Crystal & Case & Method & Result \\
\hline
Si(100)-2×1:H, with a single H on every dimer atom & bis(acetylacetonato)dioxomolybdenum adsorbed, A = 2.36 nm² per cell & r2SCAN+rVV10 & shortest O–Si distance between the molecule and the surface (O in the molecule, Si in the surface) 3.19 angstrom \\
bare CoSi2(111), ending in a Si-Co-Si trilayer & RuO4 adsorbed, 1.10 nm² cell & r2SCAN+rVV10 & shortest O–Si distance between the molecule and the surface (O in the molecule, Si in the surface) 1.67 angstrom; shortest O–Co distance between the molecule and the surface (O in the molecule, Co in the surface) 2.15 angstrom; largest Ru-O bond stretch on adsorption 18 %; total Bader charge of the adsorbed molecule -2.90 e \\
α-cristobalite SiO2(101) with 4.9 Si-H per nm² & Mo(CO)6 adsorbed, 1.63 nm² cell & r2SCAN+rVV10 & shortest O–Si distance between the molecule and the surface (O in the molecule, Si in the surface) 3.43 angstrom; total Bader charge of the adsorbed molecule -0.02 e \\